Calculated properties

Cu$_{9}$Zr$_{2}$Y (R$\bar{3}$m, rhombohedral) by HSE03 (remark: doubtful: the average over energy may be far from the value at the Fermi level itself, and can even change the other way) => density of states within about 0.4 eV of the Fermi level 0.560 states/eV per atom